Simulation summary

detailed balance with unit sticking on optB88-vdW//rev-vdW-DF2 run on adsorbed cyclo-CH2CH2CH2CH2CH2CH2CHCH on the (100) surface of rhodium (remark: the same calculation in rev-vdW-DF2 missed its lab check on binding energies) finished: log10 of the desorption rate constant in s⁻¹ (200 °C) = -1.7, log10 of the desorption rate constant in s⁻¹ (300 °C) = 1.7, log10 of the desorption rate constant in s⁻¹ (400 °C) = 4.1
detailed balance with unit sticking on RPBE//rev-vdW-DF2 run on CuCl on the Al/Cu-terminated η2-CuAl(001) surface, with a the longest and b the shortest cell axis (remark: the same calculation in rev-vdW-DF2 missed its lab check on binding energies) finished: log10 of the desorption rate constant in s⁻¹ (200 °C) = -13.5, log10 of the desorption rate constant in s⁻¹ (300 °C) = -8.4, log10 of the desorption rate constant in s⁻¹ (400 °C) = -4.8
detailed balance with unit sticking on rev-vdW-DF2 run on AlH3* on Al-terminated NiAl(100) (remark: this method missed its lab check on binding energies) finished: log10 of the desorption rate constant in s⁻¹ (200 °C) = -12.9, log10 of the desorption rate constant in s⁻¹ (300 °C) = -7.7, log10 of the desorption rate constant in s⁻¹ (400 °C) = -4.0
detailed balance with unit sticking on optB88-vdW//rev-vdW-DF2 run on CHCNH2 on Al/Cu-terminated θ-CuAl2(101) (remark: the same calculation in rev-vdW-DF2 missed its lab check on binding energies) finished: log10 of the desorption rate constant in s⁻¹ (200 °C) = -8.2, log10 of the desorption rate constant in s⁻¹ (300 °C) = -3.6, log10 of the desorption rate constant in s⁻¹ (400 °C) = -0.4